When the reaction Cl* + H* → HCl(g) (recombinative desorption) at two bonded surface atoms (Al-Cl and Sb-H) on otherwise unpassivated AlSb(110) surface (1.61 nm² surface cell) is calculated with r2SCAN+rVV10, the Bader atomic charge Q(Sb) of the reacting atom in the transition-state structure is -1.39 e, the Bader atomic charge Q(Al) of the reacting atom in the transition-state structure is 1.84 e, the Bader atomic charge Q(H) of the reacting atom in the transition-state structure is 0.14 e and the Bader atomic charge Q(Cl) of the reacting atom in the transition-state structure is -0.58 e.
We ran harmonic transition-state theory on r2SCAN+rVV10//rev-vdW-DF2 on the reaction Al(C2H5)3F* + RuF4* → Al(C2H5)2F* + Ru(C2H5)F4* on the Al/Ru-terminated RuAl(110) surface (remark: the same calculation in rev-vdW-DF2 missed its lab check on barriers; the barrier may be far too high, as the path may not begin at the reactant's lowest pose; the path's real top is probably higher; only an estimate, as no saddle converged; the slab's lower magnetic state isn't used; further bonds break past the saddle) and found that its log10 of the backward rate constant in site⁻¹ s⁻¹ at 300 °C and unit coverages is -3.9.
When the reaction Si-O + NH3 → Si-NH2 + H-O of one molecule with one Si-O bond in amorphous-phase HfSiO$_{4}$ (in the transition-state structure for one 1.6 Å bond of the attacked SiO4 unit, selected for a low-energy TS, the leaving O bridging 2 Si at an angle of 130°) is calculated with r2SCAN+rVV10 (remark: a learned potential made the glass; the attacked bond doesn't fully break), the imaginary frequency ω$_{i}$ of the unstable mode in an otherwise rigid glass is 624 cm⁻¹, the leaving-group distance d(Si–O_lg) at the attacked Si is 1.85 angstrom, the separation between the Si under attack and the incoming molecule's N is 1.80 angstrom, the internuclear distance r from the transferred H to the N of the attacking molecule is 1.42 angstrom and the d(O_leaving–H_transferred) is 1.12 angstrom.
When an extra Cl atom in amorphous Ta4N (in one cell, at the most stable site, with nearby atoms Ta 2.47, Ta 2.54, Ta 2.64, Ta 2.64, Ta 2.70 Å away) is calculated with r2SCAN (remark: a most stable site has a host atom moved to another place, and a lower one may have been missed; a learned potential made the glass), the partial charge on chlorine from Bader analysis is -0.87 e, the approximate partial volume of Cl is 12.2 Å³ and the max. displacement u$_{max}$ of the host atoms (reached by Ta) is 1.74 angstrom.
When a Fe substitutional on B in BN in F-43m, #216 (charge -1, spin 2, about D2d symmetry, nucleus: Fe with 4 N at 1.84 Å, part of the defect and with the most spin) is calculated with DD-PBE0 on HSE06 geometries (remark: transition-metal guests' couplings missed their lab check; the orbital term is left out, and may be large), the isotropic ⁵⁷Fe hyperfine coupling constant A$_{iso}$ is -10.9 MHz and the anisotropic ⁵⁷Fe hyperfine coupling constant b (A∥ = a + 2b) is 5.62 MHz.
We ran optB88-vdW//rev-vdW-DF2 on the reaction CH2* → CH* + H* on Al-terminated Ni2Al3(10-11) (remark: the same calculation in rev-vdW-DF2 missed its lab check) and found that its E$_{TS}$ − E$_{IS}$, with the adsorbed reactant as initial state is 1.27 eV.
We ran r2SCAN on a Ga atom (bonded to 5 O; 2.99 Å from the defect) at interstitial H (charge -1; as H on metal; nearest metals In at 1.8 Å, In at 1.9 Å, Ga at 2.9 Å, Ga at 3.0 Å and Ga at 3.1 Å) in a-InGaZnO (In:Ga:Zn = 3:2:1) (remark: such values missed their lab check; a learned potential made the glass; usually not the lowest form at this charge; includes a lasting rearrangement of the glass) and found that its ⁷¹Ga QCC (C_Q) is -22.7 MHz and its quadrupolar asymmetry parameter η$_{Q}$ is 0.20.
When reacted N2O (split into N2 (with no bond to the surface) and O (on Si)) on Si(100)-(2×1) with every dimer capped by one NH$_{2}$ and one H, the NH$_{2}$ groups aligned on one side of the row (adsorbed at an areal density of 0.85/nm²) is calculated with r2SCAN on r2SCAN+rVV10 geometries (remark: other products may be lower), the ΔE$_{vac}$ (adsorbate-covered minus adsorbate-free surface) is -0.04 eV.
When the band of the antisymmetric Ru-N stretch of NH bonded to three Ru (2 modes per cell) at the reacting site after the step NH2* → NH* + H* (earlier: NH2 is adsorbed alone) on bare Ru(0001) (1.0 nm² cell) is calculated with r2SCAN+rVV10 (remark: the product may have lower forms), the mean length of the bonds involved in the stretch is 2.008 angstrom and the longitudinal interatomic force constant (Cartesian IFC) of the bond is 10.1 eV/Å².
When zb-ZnS:Cd with Cd on 8.33% of cation sites (σ = 0, single SQS configuration, Zn$_{44}$Cd$_{4}$S$_{48}$) is calculated with HSE06 on r2SCAN+rVV10 geometries (remark: this method missed its lab check), the computed band gap (counting any defect levels) is 3.26 eV.
When interstitial Ta in alpha-Al2O3 in R-3c (in the growth that favours it most, with chemical potentials relative to the elements of 0 eV for Ta) is calculated with r2SCAN with HSE06 band edges (remark: a lower state may be missing; the guest may have taken a host atom's site; an unsure finite-size correction; not checked against measurements), the ΔE$_{f}$(q = +5) with the Fermi energy at the VBM is -11.34 eV.
We ran rev-vdW-DF2 on the band of the symmetric Si-O stretch of O bonded to two Si (mixed with the Si-C stretch of CH2 bonded to C and Si; skeletal bend at Si bonded to C and three O; one mode per cell) at the reacting site after the step O-H* + Si(nPr)(OMe)3 → O-Si(nPr)(OMe)2* + MeOH on SiO$_{2}$(101) (α-cristobalite, 4.9 single silanols/nm²) (cell area 1.6 nm²) (remark: not checked against measurements; the product may have lower forms; less sure, as it couples to atoms that were held) and found that its out-of-plane IR intensity per cell is 2.9 km/mol.
When the gas-phase dissociative ionization e⁻ + TeMe(OSiMe3) → Te(OSiMe3)⁺ + CH3 + 2 e⁻ is calculated with B2GP-PLYP-D3(BJ)//ωB97X-D3(BJ) (remark: not checked against measurements), the thermodynamic threshold (T = 0 K) is 9.99 eV.
We ran ωB97M-V/SMD//B3LYP-D4 on the aqueous oxidation of the Si-H bond of Si-H on the dimer of a nine-atom cage cut from Si(100) and capped with H (a cluster model of silicon) by ClO⁻ (1 M etchant, +3 explicit H2O, multi-step oxidation) (remark: this method missed its lab check; the change with temperature is unreliable; only the oxidant's O transfer was searched, and its Cl transfer may be much faster) and found that its overall free-energy barrier ΔG‡ (80 °C, largest climb from the reactants or any earlier minimum) is 100.1 kJ mol⁻¹ and its common logarithm of the transition-state theory (TST) rate per bond per second in 1 molar etchant at 80 °C is -1.9.
When perovskite PbTiO3 with 1 Zr for Ti in 8 formula units (stress-free) is calculated with HSE06 on r2SCAN+rVV10 geometries (remark: not checked against measurements; functionals give different forms of the perovskite cell), the E$_{form}$ from 0.875 perovskite-type PbTiO$_{3}$ and 0.125 perovskite-type PbZrO$_{3}$ is 24.6 meV per formula unit.
We ran HSE06 on r2SCAN geometries on a Zn atom (bonded to 4 O at 1.95 to 2.05 Å) (the 3rd highest in coupling of 3 such) in amorphous In-Ga-Zn oxide (In:Ga:Zn = 1:1:4) (defect-free, quenched sample 5) (remark: such values missed their lab check; a learned potential made the glass) and found that its ⁶⁷Zn quadrupolar coupling constant C_Q is -16.3 MHz.